Computed values

At the ωB97X-D3(BJ) level, gaseous LaO(OH)⁺ (doublet, cation of: hydroxooxolanthanum) shows a zero-point vibrational energy of 0.380 eV.
According to ωB97X-D3(BJ), gaseous CuCp(OH2)⁻ (doublet, in loosely held pieces, anion of: aqua(cyclopentadienyl)copper) has a zero-point vibrational energy of 2.843 eV.
At the ωB97X-D3(BJ) level, gaseous IF4⁻ (singlet, anion of: iodine tetrafluoride) shows a zero-point vibrational energy of 0.175 eV, a lowest vibrational frequency in the harmonic approximation of 131 cm⁻¹ and a maximum harmonic wavenumber ν̃_max of 524 cm⁻¹.
According to ωB97X-D3(BJ), gaseous MoMeF5 (name: pentafluoro(methyl)molybdenum) has a zero-point vibrational energy of 1.359 eV.
According to ωB97X-D3(BJ), gaseous SbF2Br (name: bromodifluoroantimony) has a zero-point vibrational energy of 0.130 eV.
According to ωB97X-D3(BJ), gaseous Si(NH2)(OMe) (name: amido(methoxo)silicon) has a zero-point vibrational energy of 1.884 eV.
At the ωB97X-D3(BJ) level, gaseous MoOCl(OiPr)⁺ (doublet, cation of: chloro(isopropoxo)oxomolybdenum) shows a zero-point vibrational energy of 2.815 eV.
According to ωB97X-D3(BJ), gaseous PbCl3⁺ (singlet, cation of: lead trichloride) has a zero-point vibrational energy of 0.091 eV.
At the ωB97X-D3(BJ) level, gaseous Hf(SiH3)4 (name: tetrakis(silyl)hafnium) shows a zero-point vibrational energy of 2.562 eV.
According to ωB97X-D3(BJ), gaseous PdO2 (name: palladium dioxide) (remark: a ground state's spin is unsure) has a zero-point vibrational energy of 0.096 eV.
According to ωB97X-D3(BJ), gaseous InMe3(NMe3)⁻ (doublet, in loosely held pieces, anion of: trimethyl(trimethylamine)indium) (remark: the ion is at best metastable) has a zero-point vibrational energy of 6.133 eV.
At the ωB97X-D3(BJ) level, gaseous Au(N2)⁻ (singlet, anion of: (dinitrogen)gold) shows a zero-point vibrational energy of 0.161 eV.
According to ωB97X-D3(BJ), gaseous MoEtCl3⁺ (doublet, rearranged, cation of: trichloro(ethyl)molybdenum) has a zero-point vibrational energy of 1.887 eV.
At the ωB97X-D3(BJ) level, gaseous Ge(SiCl3)Cl3⁺ (doublet, cation of: trichloro(trichlorosilyl)germane) shows a zero-point vibrational energy of 0.299 eV, a lowest vibrational frequency in the harmonic approximation of 31 cm⁻¹ and a maximum harmonic wavenumber ν̃_max of 706 cm⁻¹.
According to ωB97X-D3(BJ), gaseous Ga(C5Me5)⁺ (doublet, cation of: (pentamethylcyclopentadienyl)gallium) (remark: a structure keeps a stray imaginary mode) has a zero-point vibrational energy of 5.990 eV.
According to ωB97X-D3(BJ), gaseous Ru(C6H6)(cod)⁻ (doublet, anion of: (benzene)(1,5-cyclooctadiene)ruthenium) (remark: the ion is at best metastable) has a zero-point vibrational energy of 7.681 eV.